Computed values

Calculations on Sn2SrCs2S4(110) surface (#12) (t_film = 7.9 Å) with PBEsol yield an electron affinity of 2.76 eV.
With r2SCAN, we obtain for La3As2S (#164) an a of 4.323 Å, a lattice parameter c of 10.52 Å, a volumetric mass density of 5.840 g/cm3, a mean nearest-neighbour (NN) spacing of 3.038 Å and a shortest nearest-neighbor distance of 3.026 Å.